Within r²SCAN, a Sr contact on AlGaN₂ (0001) is found to have an interface energy of 0.57 J/m². a CaSn₃ contact on Si (110) was studied in r²SCAN, where its interface energy equals 0.72 J/m². Ni3B on c-BN(001) was studied in r²SCAN, where its interface energy equals 3.77 J/m². Within r²SCAN, an IrO₂ contact on InGaP₂ (001) is found to have an interface energy of -1.36 J/m². Within r²SCAN, a CoSi₂ contact on O-terminated diamond (001) is found to have an interface energy of -1.59 J/m². a TaNi₂Ga contact on c-BN (001) was studied in r²SCAN, where its interface energy equals 4.41 J/m². Within r²SCAN, YGa2 on 6H-SiC(0001) is found to have an interface energy of 1.71 J/m². Within r²SCAN, a NiSb contact on 3C-SiC (110) is found to have an interface energy of 2.09 J/m².